Calculated properties

Task: estimate the RPBE result for MoNbO₄ (space group Cmmm, #65) (at 2 GPa).
Answer: electronic density of states near the Fermi level (within about 0.2 eV) 0.590 states/eV per atom

Q: What does vdW-DF-cx give for BiCaFeO₆Pb (space group F4̄3m, #216) (remark: doubtful)?
A: The electronic density of states near the Fermi level (within about 0.2 eV) is 0.214 states/eV per atom and the degree of spin polarisation around E_F is -80.95 %.

Q: What does r2SCAN give for N₂Zr₃ (space group R3̄c, #167) (-1% biaxial strain in the (10-10) plane)?
A: The electronic density of states near the Fermi level (within about 0.2 eV) is 0.386 states/eV per atom.

Task: estimate the LDA result for hexagonal NiSe (+2% biaxial strain in the (11-20) plane, other dimensions held).
Answer: electronic density of states near the Fermi level (within about 0.2 eV) 0.628 states/eV per atom, strain-induced change in total energy 10.43 meV per atom and direction-averaged in-plane stress σ_ip (positive for tension) 5.801 GPa